Computed values

Compound  Space group  Theory  Calculated band gap [eV]
Cd6SSe2Te3  Cm  HSE06@PBE  0.96